{"formula": "hydroxylated bixbyite In2O3(111), with 3.4 bridging OH per nm², after replacing 2.3 OH per nm² by F", "case": "1.78 nm² cell", "xc": "r2SCAN+rVV10", "remark": "from a provisional projection", "mean F-In ICOHP (added F bonded to 2 In) [eV]": -2.89, "mean F-In bond order ICOBI (added F bonded to 2 In)": 0.30}